Calculated properties

Within PBE0-D3(BJ)/SMD//B3LYP-D4, aqueous W-O scission with OH⁻ as the etching species (WO2(OH)-OWO2OH cluster for WO3) (hydrolysis reaction, 3 additional explicit waters, etchant concentration 1 mol/L) (remark: this method missed its lab check; the vibrations don't confirm a saddle; includes the metal's uptake of water; the metal may hold too few waters; forms with a further bridge, which can be much lower, were left out) is found to have a Gibbs energy of the activated complex for tungsten–oxygen bond rupture minus that of the isolated reactants at 25 °C of -70.9 kJ mol⁻¹. Si-H bond breaking by aqueous OH⁻ etchant on silicon (Si(SiH3)3-H cluster model) (6 extra explicit H2O, [etchant] = 1 M, associative pathway) was studied in PBE0-D3(BJ)/SMD//B3LYP-D4 (remark: this method missed its lab check), where its largest free energy barrier at 25 °C measured from the reactants or any preceding minimum equals 77.8 kJ mol⁻¹ and its log10 of the reaction rate per bond in 1/s from the Eyring equation at 25 °C with 1 M etchant equals -0.8. W on Si's site near the interface of SiO2 on Si(001) (model 3) (d = 1.4 Å from interface 2 into a-SiO2, local coordination 4 × O) was studied in TASK (remark: one site in one model; shallow levels aren't counted), where its stable charge state at the Si VBM equals 1 e and its charge state of lowest formation energy at the Si conduction band minimum equals 0.00 e. Within HISS, Ru on In's site in bixbyite In2O3 in Ia-3 (on the In site with 6 O neighbours at a mean 2.18 Å, net spin 3 μB at charge +2 and 2 μB at charge +1) (remark: the host also self-traps holes; such values missed their lab check) is found to have a vertical photoluminescence energy for hole capture at charge +1 of 0.71 eV and a vertical absorption energy for exciting a valence band electron to the defect at charge +2 of 2.36 eV. An ordered monolayer of the phosphonic acid C4H11O3P (R-PO(OH)2 → RPO3H* + H*, R = butyl, H* on a surface anion) on clean β-Ga2O3 (010) surface was studied in BEEF-vdW on rev-vdW-DF2 geometries (remark: this kind of calculation missed its lab check; at one density or more, protons moved, so the layer isn't quite the equation's product; at one density or more, includes a rearrangement of the surface), where its molecular areal density of lowest energy per molecule (candidates 1.46, 2.91 and 4.37) equals 1.46 molecules/nm². Within B3LYP-D4/C-PCM, the second intermediate in the aqueous cleavage of the Si-Si bond of Si(OH)-Si at a corner of a ten-atom cage cut from silicon and capped with H, as on a (111) face (a cluster model of silicon) by water (helped by H3PO4) (3 further explicit waters, etchant at 1 mol/L, associative path; at this point: with the bond broken and a new group on the center) is found to have a Si-Si bond distance (bond to the leaving group) of 4.048 Å. An Y-for-Zr substitution in monoclinic ZrO2 (charge state 0, total spin 1/2, approximate point group C1) was studied in PBEsol on HSE06 geometries (remark: a lower, rearranged state exists), where its total net spin on oxygen atoms equals 1.05 electrons, its total net spin on yttrium atoms equals -0.01 electrons and its total net spin on zirconium atoms equals -0.05 electrons. Within transition-state theory on r2SCAN+rVV10, the etch step HF(g) → F (on 1 In) + H (on 1 As) (HF splitting its H-F bond, starting over In and As) on (110) face of InAs with no preadsorbed species (1.57 nm² slab model) (remark: not checked against measurements) is found to have a log10 of the reaction rate per free site in s⁻¹ from the gas phase at 1 Torr and 600 °C of 4.3, a log₁₀ of the surface reaction rate constant k (s⁻¹) from the adsorbed state at 25 °C of 6.9, a log₁₀ of the surface reaction rate constant k (s⁻¹) from the adsorbed state at 250 °C of 9.3 and a log₁₀ of the surface reaction rate constant k (s⁻¹) from the adsorbed state at 600 °C of 10.6. gaseous LaCl2(OEt) (name: dichloro(ethoxo)lanthanum) was studied in binary-encounter-Bethe (BEB) theory on Hartree-Fock orbitals with an ωB97M-V threshold (remark: not checked against measurements), where its Maxwellian electron-impact ionization rate coefficient at T_e = 2 eV equals 3.6e-16 m³/s, its Maxwellian electron-impact ionization rate coefficient at T_e = 3 eV equals 3.3e-15 m³/s, its Maxwellian electron-impact ionization rate coefficient at T_e = 5 eV equals 2.3e-14 m³/s and its Maxwellian electron-impact ionization rate coefficient at T_e = 10 eV equals 1.2e-13 m³/s. A C atom (in C5H5Ni; bonded to H, 2 C and Ni; one of 5 alike) of the adsorbed product of the step Si-H* + NiCp2 → Si-Ni(C5H5)* + CpH on Si(100)-(2×1) with two H atoms per dimer, one at each end (surface coverage 0.85 nm⁻²) was studied in r2SCAN ΔSCF on r2SCAN+rVV10 geometries (remark: not checked against measurements; the product may have lower forms; less sure, as electrons probably drifted into a level that the hole pulls down), where its C 1s CLS relative to C coordinated to 4 H in an isolated CH4 molecule equals -1.65 eV and its final-state component ΔE_final of the C 1s shift from C bonded to 4 H in CH4 gas equals -3.47 eV. Al(CH3)3* dissociation to Al(CH3)2* + CH3* on the Al termination of θ-CuAl2(001) at a precoverage of 6.8 I atoms nm⁻² (lateral cell area: 1.46 nm²) was studied in rev-vdW-DF2 (remark: this method missed its lab check on clean surfaces' barriers; the surface itself rearranges; the layer rearranges into a higher form than its reference, and a lower one may exist; only an estimate, as no saddle converged; it binds differently on the clean surface), where its difference in gas-referenced transition-state energy between the covered and clean surfaces (covered − clean) equals 1.08 eV. An O atom (bonded to 1 In and 2 Ga; 3.58 Å from the defect) at an O vacancy holding one H (charge -1; as H on metal; the missing O was bonded to 1 In and 2 Ga; nearest metals In at 1.8 Å, Ga at 1.8 Å, Ga at 2.4 Å, Zn at 2.8 Å and In at 2.9 Å) in amorphous In-Ga-Zn oxide (In:Ga:Zn = 2:3:1) was studied in r²SCAN (remark: not checked against measurements; a learned potential made the glass; metals trap two of the electrons, and in HSE06 such forms are almost never as stable as charge +1; without the cell's charged background, about 0.2 eV higher per unit of positive charge; with the core hole its sign may differ), where its O 1s XPS binding energy shift (initial-state approximation) referenced to the mean of all O sites in the defect-free film equals -0.55 eV and its ΔE_B(O 1s, initial state) with respect to the same site in the defect-free cell equals 0.03 eV. Interstitial F (F(i)) diffusion in trigonal Nb2N in P-31m (along [001], the slowest diffusion direction) was studied in r2SCAN+rVV10 + harmonic transition-state theory on rescaled r2SCAN geometries and vibrations (remark: not checked against measurements; the barrier for three-dimensional diffusion is at rougher settings; one hop wasn't confirmed by a DFT saddle, so a barrier may be higher), where its log₁₀ D (D in m²/s) at 100 °C equals -24.5, its log₁₀ D (D in m²/s) at 400 °C equals -16.5, its log₁₀ D (D in m²/s) at 800 °C equals -12.8, its diffusion activation energy Q (from the slope of the Arrhenius plot at 400 °C) equals 1.33 eV and its log10 D_0 (D_0 in m²/s, T = 400 °C) equals -6.5. gaseous WOCl4(thf) (name: tetrachlorooxo(tetrahydrofuran)tungsten) was studied in ωB97M-V//ωB97X-D3(BJ), where its W 5d weight in the excess-electron MO of the relaxed anion equals 68 %, its Cl 3p weight in the excess-electron MO of the relaxed anion equals 29 % and its excess-electron orbital RMS radius (optimised anion) equals 1.7 Å. Within rev-vdW-DF2, bond scission in SiCl3CH2CHCH2* to give CH2CHCH2* and SiCl3* on NiSi(010) with a mixed Ni–Si termination (axis convention b < a < c) (remark: not checked against measurements) is found to have a surface reaction energy ΔE, each adsorbate in its own cell of -0.22 eV. Within LAK ΔSCF on r2SCAN geometries, an In atom (neighbours O at 2.07, 2.11, 2.15, 2.18, 2.26 and 2.40 Å; nearest metal In at 3.16 Å; 3.19 Å from the defect) at interstitial H (charge +1; as a hydroxyl; nearest metals In at 2.5 Å, In at 2.7 Å, In at 2.9 Å, In at 3.2 Å and In at 3.3 Å) in non-crystalline In-Ga oxide of metal composition In:Ga = 3:1 (remark: not checked against measurements; a learned potential made the glass; without the cell's charged background, about 0.2 eV higher per unit of positive charge) is found to have an In 3d core-level shift (CLS) from the mean In binding energy in the pristine film of 0.10 eV. Within optB88-vdW on rev-vdW-DF2 geometries, an ordered monolayer of the thiol C12H10S (R-SH → RS* + ½ H2, R = biphenyl-4-yl) on bare (110)-oriented tantalum surface (5.21 molecules/nm², 2 per cell) (remark: not checked against measurements) is found to have a ΔE_rxn per molecule (vs uncoated surface + gas, negative if favourable) of -3.30 eV. A pair made of an In-for-Sn substitution and an Al-for-Sn substitution in rutile SnO2 in P4_2/mnm (charge -1, spin 1/2, about Cs symmetry, nucleus: O with 1 Al at 2.06 Å, 1 Sn at 2.18 Å and 1 In at 2.31 Å, with the most spin) was studied in DD-PBE0 on HSE06 geometries, where its ¹⁷O hyperfine coupling (A_xx + A_yy + A_zz)/3 equals -51.3 MHz, its anisotropic part b of the ¹⁷O hyperfine interaction (A∥ = a_iso + 2b) equals -131 MHz, its ¹⁷O quadrupole coupling constant equals -13.6 MHz and its net spin within the atom's Voronoi cell equals 0.897 electrons. Within HSE, an O vacancy with added Cl near the interface of amorphous La2O3 on amorphous SiO2 (1.8 Å into the amorphous La2O3 from interface 1) (remark: one site in one model) is found to have a net spin magnetic moment in charge state -1 of 0.00 μ_B, a nearest-neighbour distance of the Cl atom (Cl–La), q = -1 of 2.941 Å, an IAO partial charge on Cl (charge state -1) of -0.31 e and a highest Hirshfeld atomic spin density, on La, q = -1 of -0.10 μ_B. An O atom (bonded to 3 In and 1 Zn; 2.95 Å from the defect) at an O vacancy holding one H (charge +1; as H on metal; the missing O was bonded to 1 Ga and 3 Zn; nearest metals Ga at 1.8 Å, Zn at 2.1 Å, Zn at 2.4 Å, Zn at 2.5 Å and In at 3.2 Å) in amorphous In-Ga-Zn oxide (In:Ga:Zn = 3:2:1) was studied in HSE06 on r2SCAN geometries (remark: such values missed their lab check; a learned potential made the glass; the sign means little, as η is near 1), where its NQCC C_Q for ¹⁷O equals 1.97 MHz. Ti(N(CH3)2)2Cl adsorbed on Si/Ti-terminated C54-TiSi2(131) (axes a < b < c) was studied in optB88-vdW//rev-vdW-DF2 (remark: the same calculation in rev-vdW-DF2 missed its lab check), where its formation energy E_f with respect to solid titanium and gaseous CH4, NH3, HCl and H2 equals -2.47 eV. a subsurface P interstitial at the Ir(211) stepped surface (1.4 × 10¹⁴ P atoms/cm², most stable position in the 2.15–4.3 Å depth range) was studied in rev-vdW-DF2 (remark: metastable, as a structure with a displaced host atom lies over 1 eV lower), where its signed vertical distance of P above the clean slab's top atoms equals -3.60 Å, its r(P–nearest Ir) equals 2.19 Å and its AIM atomic charge q_P equals 0.65 e. Within r2SCAN+rVV10, the band of the Si-O stretch of OH bonded to Si (mixed with the bend of OH bonded to Si; motion of the slab's own bonds; the lower in wavenumber of 2 such; one mode per cell) at the reacting site after the step O-SiMe3* + AlMe3 → O-AlMe2* + SiMe4 (earlier: SiMe3(NMe2) binds at O-H and loses NMe2 as HNMe2) on hydroxylated (101) face of α-cristobalite SiO2 with 4.9 OH nm⁻² present as single silanols (A_cell = 1.6 nm²) (remark: the product may have lower forms) is found to have an average length of the stretching bonds of 1.639 Å, an axial component of the bond's Cartesian interatomic force constant of 24.8 eV/Å² and a weight of the assigned motion in the band of 44 %. Within PBE0-D3(BJ)/SMD//B3LYP-D4, aqueous Ge–Ge bond scission in the Ge model cluster Ge(GeH3)(OH)2–GeH3 by HF (4 extra explicit H2O, [etchant] = 1 M, associative pathway) (remark: this method missed its lab check; ωB97M-V's barriers for Ge and SiGe are far above those from measured etch rates) is found to have a largest free energy barrier at 25 °C measured from the reactants or any preceding minimum of 129.4 kJ mol⁻¹ and a log10 of the reaction rate per bond in 1/s from the Eyring equation at 25 °C with 1 M etchant of -9.9. A C atom (in C9H24HfN3; bonded to 3 H and N; one of 3 alike) of the adsorbed product of the step O-H* + Hf(NEtMe)4 → O-Hf(NEtMe)3* + HNEtMe on hydroxyl-covered α-Al2O3(0001) bearing 5.1 bridging and 5.1 terminal OH per nm² (surface coverage 0.73 nm⁻²) was studied in HSE06 ΔSCF on r2SCAN+rVV10 geometries (remark: its lab check passed, but had no case like this; the product may have lower forms), where its binding energy E_b of the carbon 1s level with respect to the vacuum level of the surface without adsorbates (calibrated to one measured line) equals 290.39 eV. Within rev-vdW-DF2, the reaction SiH3Cl* → SiH2Cl* + H* on Co/Si-terminated CoSi(100) precovered with 1.9 (EtCp) per nm² (1.56 nm² cell) (remark: this method missed its lab check on clean surfaces' barriers; the clean surface's value is doubtful; the clean surface's cell may differ in width) is found to have a difference in gas-referenced transition-state energy between the covered and clean surfaces (covered − clean) of 0.06 eV. Within DD-PBE0 on HSE06 geometries, Ir on Zn's site in wurtzite ZnO in P63mc (charge +2, spin 1/2, about Cs symmetry, nucleus: O with 1 Ir at 1.94 Å and 3 Zn at 2.01 to 2.10 Å, 1.94 Å from the atom with the most spin, mean of 2 alike) (remark: sensitive to the k-mesh) is found to have a ¹⁷O hyperfine coupling (A_xx + A_yy + A_zz)/3 of -26.9 MHz, an anisotropic part b of the ¹⁷O hyperfine interaction (A∥ = a_iso + 2b) of -20.1 MHz, a ¹⁷O quadrupole coupling constant of -6.50 MHz and a net spin within the atom's Voronoi cell of 0.108 electrons. Within rev-vdW-DF2//r2SCAN+rVV10, the removal of one surface atom as AlF3(g) on AlN(0001) with a 3:4 F:top-layer Al ratio, after substitution of 6.0 N nm⁻² by 3 F apiece (A = 1.00 nm² per surface cell) (remark: not checked against measurements; a rebuilt layer, which a real surface needn't reach; an upper bound; the polar slab has an unscreened field) is found to have a removal energy at the easiest site found, with any ligands taken from the surface of 2.50 eV. A pair made of the O self-interstitial and a Si-for-Y substitution in bixbyite Y2O3 (charge -1, C1 symmetry, local vibrational mode: the 5th highest of 5 found about its light atoms) was studied in r²SCAN (remark: its lab check passed, but had no case like this; may lie within the host's longitudinal optical band), where its mode frequency (harmonic) equals 636 cm^-1 and its ω_harm (¹⁶O→¹⁸O at defect O) equals 631 cm^-1. the aqueous cleavage of the Ga-O bond of Ga(OH)2(H2O)-OSn(OH)3 (a cluster model of an oxide of In, Ga, Zn or Sn, such as IGZO or ITO) by H2O2 (keeping its O-O bond) (with 3 extra explicit water molecules and 1 M etchant, via a direct route with no adduct, other than the lowest route identified) was studied in r2SCAN-D4/SMD//B3LYP-D4 (remark: this method missed its lab check; the metal has fewer neighbors than in many solids, so may react far more easily than its film; the metal may hold too few waters; ωB97M-V's barriers on metals are below measured ones; forms with a further bridge, which can be much lower, were left out), where its largest free energy barrier at 25 °C measured from the reactants or any preceding minimum equals 41.2 kJ mol⁻¹. Within HSE06 on r2SCAN geometries, an In atom (bonded to 5 O; to 4 O without the defect; 3.33 Å from the defect) at an O vacancy (charge +2; the missing O was bonded to 4 In; nearest metals In at 2.0 Å, In at 2.3 Å, In at 2.5 Å, In at 2.6 Å and In at 3.1 Å) in a-InGaZnO (In:Ga:Zn = 4:1:1) (remark: such values missed their lab check, which had only other elements; a learned potential made the glass; includes a lasting rearrangement of the glass) is found to have a ¹¹⁵In quadrupolar coupling constant C_Q of -177 MHz. Within rev-vdW-DF2//r2SCAN+rVV10, the etch step (*Ge)GeF3 + F(g) → *Ge• + GeF4(g) (F• breaking the last Ge-Ge back bond) on Ge(111), with one H on each top Ge atom (1.25 nm² cell) (remark: not checked against measurements; its electronic state is in doubt) is found to have an E_rxn, isolated reactants to isolated products of -2.80 eV.